Simulation summary

Task: estimate the PBEsol result for Ag2RaSiS4 (space group I-42m).
Answer: lowest optical phonon at the zone centre (negative if imaginary) 19.51 cm⁻¹, mean electronic relative permittivity 6.583, long-wavelength refractive index (mean over directions) 2.566 and birefringence (extraordinary less ordinary index) -0.217

Task: estimate the PBEsol result for PbSe2 (space group Fd-3m).
Answer: volume 26.9 Å³ per atom

Q: What does PET-OMAD-S (machine-learned potential) give for Li4OI2 (space group I4/mmm) (remark: without LO-TO splitting)?
A: The top optical phonon is 565 cm⁻¹.

Task: estimate the GAM result for Cd2SiTe4 (space group I-42m) (on the lattice of Mg2SiTe4) (remark: without LO-TO splitting).
Answer: top optical phonon 354 cm⁻¹